Calculated properties

According to DFT (PBEsol), Mo6CoAg [No. 200] has a density of states within about 0.4 eV of the Fermi level of 1.032 states/eV per atom, a spin polarisation near the Fermi level of -11.41 % and a largest spin moment on one atom of 0.845 μB.